[r2SCAN+rVV10] Mo(110) on HfSiO4(100) (zircon structure) (remark: this method failed a lab check: a work of adhesion's change between two substrates): reversible work per unit area to separate the interface into two free surfaces = 1.26 J/m2, work of adhesion W_ad (at most 2γ_metal) = 1.26 J/m2, wetting angle = 129 °
[r2SCAN+rVV10 with HSE06 band edges] disilicon dinitride oxide (110) covered by aluminum (001): n-type Schottky barrier = 4.02 eV
[r2SCAN+rVV10] AlInN₂ (100) [Pmc2₁] [wurtzite (11-20)] covered by VFeSb (110) [F4̄3m]: work per unit area to separate the interface into two free surfaces = 2.31 J/m2, shortest distance across the interface = 1.94 Å, interfacial dipole = 0.02 eV
[r2SCAN+rVV10 with HSE06 band edges] nickel nitride (0001) [P6₃22]/thallium indium disulfide (0001) [P6₃/mmc] contact (remark: this method failed a lab check: a barrier's change between two metals on one substrate): n-type Schottky barrier = 0.04 eV, p-type Schottky barrier = 0.74 eV
[r2SCAN+rVV10] Pt₃Te₄ (0001) [R3̄m] covered by platinum (110) [Fm3̄m]: work per unit area to separate the interface into two free surfaces = 2.17 J/m2, shortest distance across the interface = 2.47 Å, work function of Pt minus that of Pt₃Te₄ = 0.63 eV
[r2SCAN+rVV10] I-42d ZnSnAs2(110) on F-43m GaAs(110): reversible work per unit area to separate the interface into two free surfaces = 1.63 J/m2, minimum film–substrate interatomic distance = 2.42 Å, interfacial dipole = -0.02 eV
[r2SCAN+rVV10] ScAuSn (100) [F4̄3m] covered by erbium arsenide (100) [Fm3̄m] (remark: this method failed a lab check: work of separation): work per unit area to separate the interface into two free surfaces = 1.25 J/m2
[r2SCAN] RhGa on an aluminum nitride (0001) substrate: γ_int = 2.33 J/m2
[r2SCAN+rVV10] cadmium selenide (100) [F4̄3m] on a zinc telluride (100) [F4̄3m] substrate, lattice match 2: valence band offset of CdSe with respect to ZnTe = -0.86 eV; vs experiment: the interface of ZnTe with CdSe: valence band offset 0.64 eV (in size)
[r2SCAN+rVV10 with HSE06 band edges] PdCu₃ (100) [Pm3̄m]/zinc gallate (100) [Fd3̄m] contact (remark: this method failed a lab check: a barrier's change between two metals on one substrate): n-type Schottky barrier = 0.74 eV, p-type Schottky barrier = 3.68 eV
[r2SCAN+rVV10 with HSE06 band edges] cadmium selenide (110) [F4̄3m] on an InGaSb₂ (100) [P4̄m2] [zincblende (110)] substrate, lattice match 3 (remark: this method missed its lab check): valence band offset of CdSe with respect to InGaSb₂ = -1.47 eV, conduction band offset of CdSe with respect to InGaSb₂ = -0.19 eV
[r2SCAN] ZrCr₂ on an α-Ga₂O₃ (0001) substrate: γ_int = -4.14 J/m2
[HSE06 + spin-orbit coupling] AlAs0.375Sb0.625/In0.6875Al0.1875Ga0.125As on GaAs0.1875Sb0.8125(001): conduction band offset of In₀.₆₈₇₅Al₀.₁₈₇₅Ga₀.₁₂₅As with respect to AlAs₀.₃₇₅Sb₀.₆₂₅ = -0.886 eV, valence band offset of AlAs₀.₃₇₅Sb₀.₆₂₅ with respect to In₀.₆₈₇₅Al₀.₁₈₇₅Ga₀.₁₂₅As = 0.108 eV, theoretical energy gap of AlAs₀.₃₇₅Sb₀.₆₂₅ = 1.433 eV, theoretical energy gap of In₀.₆₈₇₅Al₀.₁₈₇₅Ga₀.₁₂₅As = 0.656 eV
[HSE06 + spin-orbit coupling] InGaP (In content 18.75%)/InGaP (In content 37.5%) interface, strained to GaAs (110): conduction band offset of In₀.₃₇₅Ga₀.₆₂₅P with respect to In₀.₁₈₇₅Ga₀.₈₁₂₅P = -0.035 eV, valence band offset of In₀.₁₈₇₅Ga₀.₈₁₂₅P with respect to In₀.₃₇₅Ga₀.₆₂₅P = 0.059 eV, theoretical energy gap of In₀.₁₈₇₅Ga₀.₈₁₂₅P = 1.911 eV, theoretical energy gap of In₀.₃₇₅Ga₀.₆₂₅P = 1.935 eV
[r2SCAN+rVV10] titanium disilicide (111) [Fddd] covered by hafnium pentatelluride (010) [Cmcm]: work per unit area to separate the interface into two free surfaces = 0.38 J/m2, shortest distance across the interface = 2.55 Å, work function of HfTe₅ minus that of TiSi₂ = -0.16 eV
[r2SCAN+rVV10 with HSE06 band edges] monolayer PtSTe stacked on monolayer palladium disulfide: conduction band offset of PtSTe with respect to PdS₂ = 0.201 eV
[r2SCAN+rVV10] HfMo₂ (111) [Fd3̄m] covered by HfW₂ (111) [Fd3̄m]: work per unit area to separate the interface into two free surfaces = 7.22 J/m2, shortest distance across the interface = 2.67 Å, work function of HfW₂ minus that of HfMo₂ = 1.43 eV
[r2SCAN+rVV10] RbTmS₂ (0001) [R3̄m] covered by potassium hexachlorostannate (111) [Fm3̄m]: work per unit area to separate the interface into two free surfaces = 0.26 J/m2, shortest distance across the interface = 3.34 Å, interfacial dipole = 2.66 eV
[r2SCAN+rVV10 with HSE06 band edges] I-42m Cu2ZnGeSe4(103) on Pnnm FeAs2(010): valence band offset of Cu₂ZnGeSe₄ with respect to FeAs₂ = 0.38 eV, conduction band offset of Cu₂ZnGeSe₄ with respect to FeAs₂ = -0.15 eV
[HSE06 + spin-orbit coupling] Al0.5Ga0.5As0.75Sb0.25/Al0.875Ga0.125As0.3125Sb0.6875 on InP(001): conduction band offset of Al₀.₈₇₅Ga₀.₁₂₅As₀.₃₁₂₅Sb₀.₆₈₇₅ with respect to Al₀.₅Ga₀.₅As₀.₇₅Sb₀.₂₅ = 0.142 eV, valence band offset of Al₀.₅Ga₀.₅As₀.₇₅Sb₀.₂₅ with respect to Al₀.₈₇₅Ga₀.₁₂₅As₀.₃₁₂₅Sb₀.₆₈₇₅ = -0.183 eV, theoretical energy gap of Al₀.₅Ga₀.₅As₀.₇₅Sb₀.₂₅ = 1.359 eV, theoretical energy gap of Al₀.₈₇₅Ga₀.₁₂₅As₀.₃₁₂₅Sb₀.₆₈₇₅ = 1.318 eV
[r2SCAN+rVV10 with HSE06 band edges] monolayer GaS on Pd(111) (remark: this method failed a lab check: a barrier's change between two contacts, against spectra): n-type Schottky barrier = 1.148 eV, p-type Schottky barrier = 2.126 eV
[r2SCAN] Ga₃Ir gate electrode on a-ZrO₂ (remark: a learned potential made the glass): work function of the separated electrode = 4.179 eV, ideal work of separation with unrelaxed surfaces = 0.823 J/m2
[r2SCAN with hybrid band edges] 4H-SiC channel with an a-Zn₀.₇Y₀.₃O₀.₇N₀.₃ dielectric (remark: a learned potential made the glass): valence band offset of 4H-SiC with respect to Zn₀.₇Y₀.₃O₀.₇N₀.₃ = 1.014 eV
[r2SCAN+rVV10] tantalum carbide (100) [Fm3̄m] covered by magnesium fluoride (110) [P4₂/mnm] (remark: this method missed its lab check): out-of-plane ε_∞ of the film = 1.96